DFT results

We ran BLYP on Hf3Co [Cmcm] and found that its density of states within about 0.2 eV of the Fermi level is 1.262 states/eV per atom.

We ran PBEsol+D3 on 3R-calcium digermanide [#166] and found that its density of states within about 0.2 eV of the Fermi level is 0.198 states/eV per atom and its mean Fermi velocity is 4.526 10⁵ m/s.

We ran r2SCAN on ZrPd2NiSi4 [#6] (under biaxial strain of +2.25% in the (100) plane, other dimensions fixed) and found that its density of states within about 0.2 eV of the Fermi level is 0.439 states/eV per atom, its energy relative to the unstrained cell is 11.06 meV/atom and its mean in-plane stress, positive in tension is 3.114 GPa.

We ran PBEsol on VNbCN [#12] (external pressure of 9 GPa) and found that its density of states within about 0.2 eV of the Fermi level is 0.389 states/eV per atom.

We ran r2SCAN on CaAg2Si2 [I4/mmm] (+2.4% biaxial strain in the (100) plane) and found that its density of states within about 0.2 eV of the Fermi level is 0.284 states/eV per atom, its energy relative to the unstrained cell is 11.22 meV/atom and its mean in-plane stress, positive in tension is 3.714 GPa.

We ran r²SCAN+SOC on Pd4AuCuSn4 [Pm] (+1.2% uniaxial strain along [010]) and found that its density of states within about 0.2 eV of the Fermi level is 0.325 states/eV per atom.

We ran r2SCAN on LaFeIrGa2 [I-4m2] and found that its density of states within about 0.2 eV of the Fermi level is 0.529 states/eV per atom, its spin polarisation near the Fermi level is 15.61 % and its largest spin moment on one atom is 2.900 μB.

We ran rVV10 on IrGeTe4 [#10] and found that its density of states within about 0.2 eV of the Fermi level is 0.447 states/eV per atom, its shear modulus (Hill average) is 27.85 GPa, its Young's modulus (Hill average) is 71.29 GPa, its Poisson's ratio (Hill average) is 0.280, its longitudinal speed of sound in a polycrystal is 3.398 km/s and its transverse speed of sound in a polycrystal is 1.879 km/s.

We ran MS2 on tin(II) selenide (SnSe) [#221] (at the lattice parameters of SnTe) and found that its density of states within about 0.2 eV of the Fermi level is 0.485 states/eV per atom and its mean Fermi velocity is 5.842 10⁵ m/s.

When Ca2SnPbAsP [#99] (+2% (001) biaxial strain) is calculated with r2SCAN, the density of states within about 0.2 eV of the Fermi level is 0.239 states/eV per atom, the energy relative to the unstrained cell is 7.676 meV/atom and the mean in-plane stress, positive in tension is 2.146 GPa.

We ran r2SCAN on Sr2Ga2Bi [#65] (+3% (001) biaxial strain) and found that its density of states within about 0.2 eV of the Fermi level is 0.541 states/eV per atom, its energy relative to the unstrained cell is 12.12 meV/atom and its mean in-plane stress, positive in tension is 1.871 GPa.

When CaPdRuGe2 [#119] is calculated with r2SCAN, the density of states within about 0.2 eV of the Fermi level is 0.320 states/eV per atom.

When BaPt2P [I41/amd] (+3% biaxial strain in the (110) plane) is calculated with r2SCAN, the density of states within about 0.2 eV of the Fermi level is 0.291 states/eV per atom, the energy relative to the unstrained cell is 15.99 meV/atom and the mean in-plane stress, positive in tension is 3.296 GPa.

We ran BLYP on Ti5WCo4 [P4/mmm] (at 5 GPa) and found that its density of states within about 0.2 eV of the Fermi level is 1.035 states/eV per atom.

When CrW3C2N2 [#156] is calculated with PBEsol, the density of states within about 0.2 eV of the Fermi level is 0.338 states/eV per atom, the shear modulus (Hill average) is 266.4 GPa, the Young's modulus (Hill average) is 651.2 GPa, the elastic constant C11 is 699.0 GPa, the elastic constant C12 is 195.6 GPa and the elastic constant C13 is 221.2 GPa.

We ran WC on ZnTi2Te4 [#12] and found that its density of states within about 0.2 eV of the Fermi level is 0.822 states/eV per atom.